LiTbP4O12 (C2/c) was studied in DFT-r2SCAN, where its Tb 5d electron count per atom (filled states) equals 1.1, its occupied Tb 5d band centre relative to the VBM equals -3.24 eV, its P 3p electron count per atom (filled states) equals 1.1, its occupied P 3p band centre relative to the VBM equals -5.41 eV, its O 2p electron count per atom (filled states) equals 5.0 and its occupied O 2p band centre relative to the VBM equals -2.55 eV.
Within DFT-r2SCAN, antimony-121 Mössbauer spectra of barium palladium copper antimonide (Ba2Pd3CuSb4) (P-4m2) is found to have a mean isomer shift δ with respect to InSb of 0.11 mm/s.
barium fluoride (BaF2) (P-62m) was studied in DFT-r2SCAN, where its valence-band separation Ev1 − Ev2 equals 0.00 eV.
Within r²SCAN+rVV10, La2TeS2 (P-3m1) is found to have a B0 of 59 GPa.
Within DFT-r2SCAN, potassium magnesium palladium oxide (K2MgPd2O6) (C2/m) is found to have a modulus of the magnesium nuclear quadrupole coupling e²Qq/h of 6.05 MHz and a highest NQR transition frequency for Mg of 1.81 MHz.
CaPdAu4 (F-43m) was studied in DFT-r2SCAN, where its Vzz at the Ca nucleus equals 0.00 ×10²¹ V/m² and its Vzz at the Pd nucleus equals 0.00 ×10²¹ V/m².
Within DFT-r2SCAN, calcium zinc oxide (Ca5ZnO6) (C2/m) is found to have a valence-band separation Ev1 − Ev2 of 0.00 eV.
Within r²SCAN+U, RbMnPO4 (P21) is found to have a B0 of 38 GPa.
ordered W0.25Mo0.75 (Cmmm) was studied in DFT-r2SCAN, where its ρλ product along the least favorable axis equals 7.56 ×10⁻¹⁶ Ω m².
Within r²SCAN+U, strontium magnesium cobalt oxide (SrMg30CoO32) (P4/mmm) is found to have a ΔE_hull of 43 meV per atom and a mass density of 3.75 g cm⁻³.
the Y-Fe-Al compound YFeAl5 (P4/mmm) was studied in DFT-r2SCAN, where its reflectance at 450 nm equals 51 %, its reflectance at 550 nm equals 53 %, its reflectance at 633 nm equals 54 % and its reflectance at 650 nm equals 55 %.
Within DFT-r2SCAN, the Ba-Pt-Ga compound BaPtGa4 (Cmcm) is found to have a Ba 5d contribution to N(EF) in states per eV per Ba atom of 0.35, a Pt 5d contribution to N(EF) in states per eV per Pt atom of 0.18, a Ga 4s contribution to N(EF) in states per eV per Ga atom of 0.052 and a Ga 4p contribution to N(EF) in states per eV per Ga atom of 0.28.